Task: estimate the optB86b-vdW result for Zr3TiTa4Si4 [Amm2] (remark: doubtful: it includes the strain energy of another functional's geometry).
Answer: formation energy per atom -0.7 eV/atom

Q: What does r2SCAN+D3(BJ) give for HfReSn$_{2}$S$_{8}$ [C2/m, monoclinic]?
A: The density of electronic states g(E) within roughly 0.4 eV on either side of the Fermi level is 0.467 states/eV per atom.

Q: What does r2SCAN50 give for Ag2TlInI4 [P2/m]?
A: The calculated E$_{g}$ is 4.3 eV.

Task: estimate the DFT (PBEsol) result for Rb$_{2}$WOCl$_{5}$ [I4mm, tetragonal] (uniaxial strain ∥ [001]: -0.75%).
Answer: density of electronic states g(E) within roughly 0.2 eV on either side of the Fermi level 0.418 states/eV per atom, energy difference ΔE with respect to the unstrained lattice 0.088 meV atom⁻¹ and uniaxial normal stress (compression negative) -0.113 GPa